Within mBJ, F_O (site 1 of 2) in RbCO2 (space group Pbam, orthorhombic) (on 1 of 16 sublattice sites) is found to have a net spin magnetization integrated over the cell of 1 μB and a largest local magnetic moment (spin contribution) of 0.322 μB. Ga_Mg (6-fold site) in magnesium orthosilicate (space group Cmc21, orthorhombic) (on 1 of 12 sublattice sites) was studied in DFT-PBEsol (remark: doubtful: the moment doesn't fit the electron count, so bands are partly filled on this k-mesh), where its net spin magnetization integrated over the cell equals 0.875 μB and its largest local magnetic moment (spin contribution) equals 0.209 μB. Bi substituting for Sn in Sr2SnO4 (space group P42/ncm) (1 in 4) was studied in DFT-r2SCAN (remark: doubtful), where its net spin magnetization integrated over the cell equals 0.375 μB and its largest local magnetic moment (spin contribution) equals 0.072 μB. V_In^{×} (site 3 of 5) in Al3In5P8 (space group Cm, monoclinic) (32 atoms/cell) was studied in DFT-PBEsol (remark: doubtful: the moment doesn't fit the electron count, so bands are partly filled on this k-mesh), where its net spin magnetization integrated over the cell equals 1.162 μB and its largest local magnetic moment (spin contribution) equals 0.290 μB. Within r²SCAN+rVV10, neutral antisite vanadium on the scandium sublattice in VScF6 (space group Fm-3m, cubic) (32 atoms/cell) is found to have a net spin magnetization integrated over the cell of 10 μB and a largest local magnetic moment (spin contribution) of 1.851 μB. Ag_Zn in GaZn2LiO4 (space group I-42m, tetragonal) (on 1 of 8 sublattice sites) was studied in DFT-r2SCAN, where its net spin magnetization integrated over the cell equals 1 μB and its largest local magnetic moment (spin contribution) equals 0.312 μB. As_S (next to 2 Ac, 3 Na and 1 Y) in YAcNa2S4 (space group P2/m, monoclinic) (on 1 of 16 sublattice sites) was studied in DFT-PBEsol, where its net spin magnetization integrated over the cell equals 1 μB. Cd substituting for Ga (site 2 of 3) in In5Ga3Se7S (space group P1) (1 in 6) was studied in rVV10 (remark: doubtful: the moment doesn't fit the electron count, so bands are partly filled on this k-mesh), where its net spin magnetization integrated over the cell equals 0.504 μB and its largest local magnetic moment (spin contribution) equals 0.035 μB. Within DFT (LDA), Ga_Ge (site 2 of 2) in GeNO2 (space group Pm, monoclinic) (on 1 of 8 sublattice sites) is found to have a net spin magnetization integrated over the cell of 1 μB and a largest local magnetic moment (spin contribution) of 0.345 μB. Hf_Zn in zinc-blende ZnTe (25% Hf substitution) was studied in DFT-r2SCAN, where its net spin magnetization integrated over the cell equals 1.906 μB and its largest local magnetic moment (spin contribution) equals 0.977 μB. S substituting for Br in a sheet of Sr2SeBr2 (1 in 14) was studied in DFT-PBEsol, where its net spin magnetization integrated over the cell equals 1 μB and its largest local magnetic moment (spin contribution) equals 0.607 μB. Within BEEF-vdW, V_Zn^{×} (site 4 of 8) in Zn2SeTe (space group P3m1, trigonal) (48 atoms/cell) (remark: doubtful: the moment doesn't fit the electron count, so bands are partly filled on this k-mesh) is found to have a net spin magnetization integrated over the cell of 0.859 μB and a largest local magnetic moment (spin contribution) of 0.114 μB. P_Mg^{×} in AgMgP (space group F-43m, cubic) (24 atoms/cell) was studied in LAK (remark: doubtful), where its net spin magnetization integrated over the cell equals 0.333 μB and its largest local magnetic moment (spin contribution) equals 0.095 μB. Within DFT-r2SCAN, Nb_Cd in wurtz-stannite CdAg2SiS4 (on 1 of 4 sublattice sites) is found to have a net spin magnetization integrated over the cell of 1.074 μB and a largest local magnetic moment (spin contribution) of 0.688 μB. Within WC, Ta substituting for Y in 2H-YCuO2 (space group P63/mmc) (25% Ta) (remark: doubtful) is found to have a net spin magnetization integrated over the cell of 0.383 μB and a largest local magnetic moment (spin contribution) of 0.186 μB. Within DFT-PBEsol, Co substituting for Au in Ba2AuInO4 (space group P4/mmm) (1 in 4) is found to have a net spin magnetization integrated over the cell of 2 μB and a largest local magnetic moment (spin contribution) of 1.697 μB. O_i^{×} in IrCs3F6 (space group C2/m, monoclinic) (30 atoms/cell) was studied in DFT-r2SCAN, where its net spin magnetization integrated over the cell equals 2 μB. Within r²SCAN+D3(BJ), Co_In in beta-indium monoselenide (on 1 of 16 sublattice sites) is found to have a net spin magnetization integrated over the cell of 2 μB and a largest local magnetic moment (spin contribution) of 2.169 μB. V_In^{×} (site 1 of 3) in AlGa4In3N8 (space group P3m1, trigonal) (48 atoms/cell) was studied in DFT-PBEsol (remark: doubtful: the moment doesn't fit the electron count, so bands are partly filled on this k-mesh), where its net spin magnetization integrated over the cell equals 2.483 μB and its largest local magnetic moment (spin contribution) equals 0.574 μB. Within DFT-PBEsol, I_S (site 2 of 3) in ScNaP2S6 (space group Fdd2, orthorhombic) (on 1 of 24 sublattice sites) is found to have a net spin magnetization integrated over the cell of 1 μB and a largest local magnetic moment (spin contribution) of 0.216 μB. Cu_i^{×} in Sn2ZrHfS8 (space group P2/m, monoclinic) (24 atoms/cell) was studied in vdW-DF-C09 (remark: doubtful), where its net spin magnetization integrated over the cell equals 0.266 μB and its largest local magnetic moment (spin contribution) equals 0.035 μB. Within DFT (LDA), Ce_Ca in cubic calcium metasilicate perovskite (space group Pm-3m, cubic) (on 1 of 8 sublattice sites) (remark: doubtful: the moment doesn't fit the electron count, so bands are partly filled on this k-mesh) is found to have a net spin magnetization integrated over the cell of 1.475 μB and a largest local magnetic moment (spin contribution) of 1.151 μB. In_Zn in ZnKSb (space group P-6m2, hexagonal) (on 1 of 8 sublattice sites) was studied in DFT-r2SCAN (remark: doubtful: the moment doesn't fit the electron count, so bands are partly filled on this k-mesh), where its net spin magnetization integrated over the cell equals 0.667 μB and its largest local magnetic moment (spin contribution) equals 0.091 μB. Within vdW-DF-cx, B_i^{×} in CrBO4 (space group I-4, tetragonal) (30 atoms/cell) is found to have a net spin magnetization integrated over the cell of 8 μB and a largest local magnetic moment (spin contribution) of 2.871 μB. Zn substituting for Li in Li2TlBiCl6 (space group R-3) (1 in 6) was studied in DFT-PBEsol, where its net spin magnetization integrated over the cell equals 1 μB and its largest local magnetic moment (spin contribution) equals 0.373 μB. Within rev-vdW-DF2, Cl substituting for S in WMo3S2Se6 (space group P-6m2) (1 in 6) (remark: doubtful) is found to have a net spin magnetization integrated over the cell of 0.357 μB and a largest local magnetic moment (spin contribution) of 0.076 μB. A neutral O vacancy in Sr6Sn2O (space group P21/c) (36-atom cell) was studied in DFT-r2SCAN, where its net spin magnetization integrated over the cell equals 0.000 μB and its largest local magnetic moment (spin contribution) equals 0.000 μB. Within DFT-PBEsol, Cl substituting for O (4-fold site) in RbScSe2O6 (space group P63mc) (1 in 24) is found to have a net spin magnetization integrated over the cell of 1 μB and a largest local magnetic moment (spin contribution) of 0.173 μB. Within TASK, Ge_Bi (site 2 of 2) in barium bismuthate (space group R3, rhombohedral) (on 1 of 8 sublattice sites) is found to have a net spin magnetization integrated over the cell of 1.003 μB and a largest local magnetic moment (spin contribution) of 0.156 μB. Within vdW-DF2, Cl_Se (3-fold site) in Sr2GeSe4 (space group Ama2, orthorhombic) (on 1 of 16 sublattice sites) is found to have a net spin magnetization integrated over the cell of 1 μB and a largest local magnetic moment (spin contribution) of 0.328 μB. Si_P in AlRbPH (space group P63mc, hexagonal) (on 1 of 18 sublattice sites) was studied in DFT-r2SCAN, where its net spin magnetization integrated over the cell equals 1 μB and its largest local magnetic moment (spin contribution) equals 0.337 μB. Ga substituting for Os in Rb2OsF2Br4 (space group C2/m) (1 in 4) was studied in DFT-PBEsol, where its net spin magnetization integrated over the cell equals 7 μB and its largest local magnetic moment (spin contribution) equals 1.220 μB.